{"formula": "cubic perovskite KMgF3", "case": "point defect V_F[0], 40-atom cell", "xc": "DFT (PBEsol)", "mean outward relaxation of the nearest neighbours around the defect [angstrom]": 0.007, "maximum atomic displacement in the host lattice [angstrom]": 0.037}
{"formula": "CuAlTe2", "sg": "I-42d", "case": "(110) surface, 6.5 Å film", "xc": "PET-OMAD-S (machine-learned potential)", "γ_surf [J/m^2]": 0.32}
{"formula": "SnGeSSe", "sg": "Pmc21", "xc": "rev-vdW-DF2", "V/N [Å³ per atom]": 24.2}
{"formula": "VHf2NbC4", "sg": "Pmmm", "case": "point defect N_C (next to 4 Hf and 2 V), 25% N", "xc": "vdW-DF-cx", "density of states within about 0.4 eV of the Fermi energy [states/eV per atom]": 0.481}
{"formula": "(010) HfSiO4 surface", "sg": "Cmmm", "case": "13.0 Å film", "xc": "DFT (PBEsol)", "ionization potential [eV]": 7.26}
{"formula": "HfSSe", "case": "point defect S_Se[0] in a sheet, 36-atom cell", "xc": "hybrid DFT (HSE06)", "computed largest gap near EF [eV]": 1.537, "computed gap between the highest occupied and lowest unoccupied levels [eV]": 1.537}
{"formula": "(100) Co2ZrSi2 surface", "sg": "I4/mmm", "case": "3.7 Å film", "xc": "DFT (PBEsol)", "γ_surf [J/m^2]": 2.67}
{"formula": "Ge2CO2", "sg": "I-4m2", "case": "sheet, 1 layer", "xc": "PBE+D3(BJ)", "ionization potential [eV]": 7.59}
{"formula": "(11-20) AlCu surface", "sg": "P-6m2", "case": "12.4 Å film", "xc": "PET-OMat-S (machine-learned potential)", "γ_surf [J/m^2]": 1.17}
{"formula": "PbSrHf2O6", "sg": "P4/mmm", "xc": "DFT (r2SCAN)", "remark": "doubtful", "hole effective mass mh* harmonically averaged over directions [mₑ]": 1.495}
{"formula": "(11-20) ordered Sc0.5Al0.5N surface", "sg": "R-3m", "case": "4.6 Å film", "xc": "PET-OMat-S (machine-learned potential)", "γ_surf [J/m^2]": 2.82}
{"formula": "ordered Ba0.5Ca0.5BiS2F", "case": "sheet", "xc": "HSE06@PBE", "computed band gap [eV]": 1.39}